r2SCAN+rVV10 run on YBrCl2 (C2/m) finished: electrons per atom (filled shells, Y 4d) = 1.6, electrons per atom (filled shells, Br 4p) = 5.4, band centre from the valence band top (filled shells, Br 4p) = -0.82 eV, electrons per atom (filled shells, Cl 3p) = 5.4, band centre from the valence band top (filled shells, Cl 3p) = -1.60 eV
r2SCAN run on EuCo2Ga3 (Cmcm) finished: electrons per atom (filled shells, Eu 5d) = 1.8, band centre from the Fermi level (filled shells, Eu 5d) = -2.96 eV, electrons per atom (filled shells, Eu 4f) = 6.8, band centre from the Fermi level (filled shells, Eu 4f) = -0.35 eV, electrons per atom (filled shells, Co 3d) = 7.8, band centre from the Fermi level (filled shells, Co 3d) = -2.29 eV
r2SCAN run on MgZr2Al2 (P4/mbm) finished: electrons per atom (filled shells, Zr 4d) = 3.3, band centre from the Fermi level (filled shells, Zr 4d) = -1.69 eV, electrons per atom (filled shells, Al 3p) = 2.6, band centre from the Fermi level (filled shells, Al 3p) = -2.41 eV
r2SCAN+rVV10 run on Sr6Bi2AsI3 (C2/m) finished: electrons per atom (filled shells, Bi 6s) = 1.8, band centre from the valence band top (filled shells, Bi 6s) = -9.29 eV, electrons per atom (filled shells, Bi 6p) = 5.0, band centre from the valence band top (filled shells, Bi 6p) = -0.62 eV, electrons per atom (filled shells, As 4s) = 1.8, band centre from the valence band top (filled shells, As 4s) = -9.08 eV
r2SCAN+U run on SrCa7Mn7TiO24 (R3m) finished: electrons per atom (filled shells, Mn 3d) = 4.8, band centre from the valence band top (filled shells, Mn 3d) = -4.48 eV, electrons per atom (filled shells, Ti 3d) = 2.0, band centre from the valence band top (filled shells, Ti 3d) = -3.85 eV, electrons per atom (filled shells, O 2p) = 5.1, band centre from the valence band top (filled shells, O 2p) = -2.74 eV
r2SCAN run on La2Rh4CuP3 (P-4m2) finished: electrons per atom (filled shells, Cu 3d) = 9.7, band centre from the Fermi level (filled shells, Cu 3d) = -3.05 eV, electrons per atom (filled shells, P 3p) = 3.5, band centre from the Fermi level (filled shells, P 3p) = -4.55 eV
r2SCAN run on Tb2Co3Ga9 (Cmcm) finished: electrons per atom (filled shells, Ga 4p) = 2.1, band centre from the Fermi level (filled shells, Ga 4p) = -3.69 eV
r2SCAN run on K3Al2H9 (P63/mmc) finished: electrons per atom (filled shells, K 3p) = 6.0, band centre from the valence band top (filled shells, K 3p) = -13.05 eV, electrons per atom (filled shells, Al 3p) = 2.1, band centre from the valence band top (filled shells, Al 3p) = -2.84 eV, electrons per atom (filled shells, H 1s) = 1.3, band centre from the valence band top (filled shells, H 1s) = -2.06 eV
r2SCAN run on Mn2Ni9Ir (P4/mmm) finished: electrons per atom (filled shells, Mn 3d) = 5.7, band centre from the Fermi level (filled shells, Mn 3d) = -2.66 eV, electrons per atom (filled shells, Ni 3d) = 8.8, band centre from the Fermi level (filled shells, Ni 3d) = -2.32 eV, electrons per atom (filled shells, Ir 5d) = 8.1, band centre from the Fermi level (filled shells, Ir 5d) = -3.71 eV
r2SCAN+rVV10 run on FrCuPuS3 (Cmcm) finished: electrons per atom (filled shells, Cu 3d) = 9.6, band centre from the valence band top (filled shells, Cu 3d) = -2.16 eV, electrons per atom (filled shells, Pu 6d) = 2.5, electrons per atom (filled shells, Pu 5f) = 5.1, band centre from the valence band top (filled shells, Pu 5f) = -1.42 eV, electrons per atom (filled shells, S 3p) = 4.7
r2SCAN+rVV10 run on C16H20N10O4S2Zn (P-1) finished: electrons per atom (filled shells, Zn 3d) = 10, band centre from the valence band top (filled shells, Zn 3d) = -4.43 eV, electrons per atom (filled shells, C 2p) = 2.5, band centre from the valence band top (filled shells, C 2p) = -5.07 eV, electrons per atom (filled shells, O 2p) = 4.9, band centre from the valence band top (filled shells, O 2p) = -4.02 eV
r2SCAN+U+rVV10 run on MnSO3·3H2O (P212121) finished: electrons per atom (filled shells, O 2p) = 5.0, band centre from the valence band top (filled shells, O 2p) = -4.67 eV
r2SCAN+rVV10 run on RbBiZnTe3 (P21/m) finished: electrons per atom (filled shells, Rb 4p) = 6.0, band centre from the valence band top (filled shells, Rb 4p) = -11.07 eV, electrons per atom (filled shells, Bi 6s) = 2.0, band centre from the valence band top (filled shells, Bi 6s) = -10.28 eV, electrons per atom (filled shells, Bi 6p) = 2.5, electrons per atom (filled shells, Zn 3d) = 10
r2SCAN run on Zr2AlSe (Cmcm) finished: electrons per atom (filled shells, Zr 4d) = 3.1, band centre from the Fermi level (filled shells, Zr 4d) = -2.13 eV, electrons per atom (filled shells, Al 3p) = 2.3, band centre from the Fermi level (filled shells, Al 3p) = -2.46 eV, electrons per atom (filled shells, Se 4p) = 4.5, band centre from the Fermi level (filled shells, Se 4p) = -4.92 eV
r2SCAN run on SrRh6Se8 (R-3) finished: electrons per atom (filled shells, Rh 4d) = 8.1, band centre from the Fermi level (filled shells, Rh 4d) = -2.74 eV, electrons per atom (filled shells, Se 4p) = 4.4, band centre from the Fermi level (filled shells, Se 4p) = -4.16 eV
r2SCAN run on half-Heusler LiInSn (F-43m) finished: electrons per atom (filled shells, Sn 5p) = 2.8, band centre from the Fermi level (filled shells, Sn 5p) = -3.09 eV
r2SCAN run on Sr2Ga2Al (C2/m) finished: electrons per atom (filled shells, Ga 4s) = 1.3, band centre from the Fermi level (filled shells, Ga 4s) = -6.06 eV, electrons per atom (filled shells, Ga 4p) = 2.7, band centre from the Fermi level (filled shells, Ga 4p) = -1.64 eV, electrons per atom (filled shells, Al 3p) = 2.6, band centre from the Fermi level (filled shells, Al 3p) = -2.08 eV
r2SCAN run on Y6MgCu2 (Immm) finished: electrons per atom (filled shells, Y 4d) = 2.1, band centre from the Fermi level (filled shells, Y 4d) = -1.15 eV, electrons per atom (filled shells, Cu 3d) = 9.7, band centre from the Fermi level (filled shells, Cu 3d) = -3.37 eV
r2SCAN run on BaSb2O6 (Fddd) finished: electrons per atom (filled shells, Ba 5p) = 5.9, band centre from the valence band top (filled shells, Ba 5p) = -9.55 eV, electrons per atom (filled shells, Sb 5s) = 0.7, band centre from the valence band top (filled shells, Sb 5s) = -7.50 eV, electrons per atom (filled shells, Sb 5p) = 1.1, band centre from the valence band top (filled shells, Sb 5p) = -4.00 eV
r2SCAN run on Na2C2O4N8·3H2O (C2) finished: electrons per atom (filled shells, C 2p) = 2.0, band centre from the valence band top (filled shells, C 2p) = -6.99 eV, electrons per atom (filled shells, O 2p) = 4.7, band centre from the valence band top (filled shells, O 2p) = -3.90 eV, electrons per atom (filled shells, N 2p) = 2.9, band centre from the valence band top (filled shells, N 2p) = -5.01 eV
r2SCAN+rVV10 run on BiSn4Te3 (I4/mmm) finished: electrons per atom (filled shells, Sn 5p) = 2.1, electrons per atom (filled shells, Te 5s) = 1.8, band centre from the Fermi level (filled shells, Te 5s) = -11.51 eV, electrons per atom (filled shells, Te 5p) = 4.3, band centre from the Fermi level (filled shells, Te 5p) = -3.06 eV
r2SCAN run on Mg3Cu4 (I4/mmm) finished: electrons per atom (filled shells, Cu 3d) = 9.8, band centre from the Fermi level (filled shells, Cu 3d) = -3.05 eV
r2SCAN+rVV10 run on LiMnUSe4 (Imma) finished: electrons per atom (filled shells, Mn 3d) = 5.3, band centre from the Fermi level (filled shells, Mn 3d) = -3.35 eV, electrons per atom (filled shells, U 6d) = 2.5, electrons per atom (filled shells, U 5f) = 2.9, band centre from the Fermi level (filled shells, U 5f) = -1.01 eV, electrons per atom (filled shells, Se 4p) = 4.6
r2SCAN run on Na5(CN2)3 (Im-3m) finished: electrons per atom (filled shells, C 2p) = 2.0, band centre from the Fermi level (filled shells, C 2p) = -4.55 eV, electrons per atom (filled shells, N 2p) = 4.0, band centre from the Fermi level (filled shells, N 2p) = -2.80 eV